* BeGeMgSe4 [I-4, #82]: r2SCAN with spin-orbit coupling split-off energy of the valence edge in r2SCAN 0.389 eV, spin splitting at the valence edge in r2SCAN 17 meV, Rashba coefficient of the valence edge in r2SCAN 0.29 eV Å, share of the valence edge's spins on one axis in r2SCAN 50 %, spin splitting at the conduction edge in r2SCAN 0.000 meV
* Br6Rb2S [Fm-3m, #225]: r2SCAN with spin-orbit coupling split-off energy of the valence edge in r2SCAN 0.270 eV, spin splitting at the valence edge in r2SCAN 0.000 meV, Rashba coefficient of the valence edge in r2SCAN 0.00 eV Å, spin splitting at the conduction edge in r2SCAN 0.000 meV, Rashba coefficient of the conduction edge in r2SCAN 0.00 eV Å